{"compound": "B4P4N4Se3", "space_group": "P3", "system": "gap: HSE06", "method": "the Bethe-Salpeter equation (on r2SCAN's bands)", "BSE binding energy of the lowest singlet exciton [eV]": 1.940, "offset above S_1 of the lowest singlet exciton that is not optically dark [meV]": 0.000, "ΔE_ST [meV]": 300.7}